DFT results

Li2TlPb (No. 225), lattice parameters set to Li2CdPb values by DFT (PBE) => mean distance to the nearest neighbour 2.969 Å, mean distance from the Tl site to its 8 nearest neighbours 2.969 Å
ordered Sc0.5Ga0.5N (No. 166), lattice parameters set to ScInN2 values by DFT (PBE) => mean distance to the nearest neighbour 2.296 Å, mean distance from the Ga site to its 6 nearest neighbours 2.286 Å
Ti3NiSi8 (Pm-3m), on the lattice of Co3NiSi8 by DFT-LDA => mean distance to the nearest neighbour 2.176 Å, mean distance from the Ti site to its 8 nearest neighbours 2.358 Å
Mg2SnSiO6 (R3), on the lattice of Mg2GeSiO6 by DFT (PBE) => mean distance to the nearest neighbour 1.858 Å, mean distance from the Sn site to its 6 nearest neighbours 2.049 Å
PtPdSi2 (No. 11), shear strain of +1.5% between the [010] and [001] directions by DFT (PBE) => mean distance to the nearest neighbour 2.445 Å, shortest distance from Pd to its first shell of neighbours 2.443 Å, longest distance from Pd to its first shell of neighbours 2.924 Å
NbWSi4 (No. 38), +2.4% biaxial (010) strain at constant perpendicular cell length by r2SCAN meta-GGA => mean distance to the nearest neighbour 2.627 Å, shortest distance from Si to its first shell of neighbours 2.590 Å, longest distance from Si to its first shell of neighbours 3.306 Å
HfZrSi2 (Cmmm), on the lattice of HfTiSi2 by DFT (PBE) => mean distance to the nearest neighbour 2.672 Å, mean distance from the Zr site to its 12 nearest neighbours 2.863 Å
BiSbTe3 (No. 160), +1.5% [1-100] uniaxial strain, lateral dimensions fixed by PBE+D3(BJ) => mean distance to the nearest neighbour 3.069 Å, shortest distance from Sb to its first shell of neighbours 3.018 Å, longest distance from Sb to its first shell of neighbours 3.180 Å
ordered Mg0.25Cd0.25Zn0.5O (No. 156), +2.25% biaxial (0001) strain at constant perpendicular cell length by r2SCAN meta-GGA => mean distance to the nearest neighbour 2.025 Å, shortest distance from Cd to its first shell of neighbours 2.165 Å, longest distance from Cd to its first shell of neighbours 2.260 Å
ordered PbS0.5Se0.5 (No. 166), lattice parameters set to Sn2SSe values by DFT (PBEsol) => mean distance to the nearest neighbour 2.903 Å, mean distance from the Pb site to its 6 nearest neighbours 2.922 Å
YSc2InN4 (I-4m2), +1.5% biaxial strain in the (001) plane, other dimensions held by r2SCAN meta-GGA => mean distance to the nearest neighbour 2.263 Å, shortest distance from Y to its first shell of neighbours 2.365 Å, longest distance from Y to its first shell of neighbours 2.403 Å
ordered Zr0.5Hf0.5S2 (No. 187), lattice parameters set to ZrMoS4 values by PBE+D3(BJ) => mean distance to the nearest neighbour 2.514 Å, mean distance from the Hf site to its 6 nearest neighbours 2.510 Å
In2GaP3 (Cm), on the lattice of In2GaAs3 by DFT (PBEsol) => mean distance to the nearest neighbour 2.528 Å, mean distance from the P site to its 4 nearest neighbours 2.578 Å
B1 LiCl, +2% biaxial (110) strain at constant perpendicular cell length by DFT (PBEsol) => mean distance to the nearest neighbour 2.556 Å, shortest distance from Li to its first shell of neighbours 2.556 Å, longest distance from Li to its first shell of neighbours 2.581 Å
ordered GaSe0.25S0.75 (No. 156), +3.6% biaxial (0001) strain at constant perpendicular cell length by PBE+D3(BJ) => mean distance to the nearest neighbour 2.424 Å, shortest distance from S to its first shell of neighbours 2.406 Å, longest distance from S to its first shell of neighbours 2.409 Å
Bi2ScSbSe2Te4, freestanding sheet, +1.5% in-plane biaxial strain by DFT (PBE) => mean distance to the nearest neighbour 2.922 Å, height between the outermost atoms 7.146 Å, shortest distance from Sb to its first shell of neighbours 2.915 Å, longest distance from Sb to its first shell of neighbours 3.312 Å